Computed values

| compound | symmetry | theory | result |
|---|---|---|---|
| trigonal Ti6Sn2O | #164 | r2SCAN | unit cell dimension a 5.915 Å; cell parameter along the c axis 4.765 Å |
| monoclinic Zn3CdSSe2Te | #6 | PET-OMAD-S (machine-learned potential) | bulk elastic modulus 57 GPa |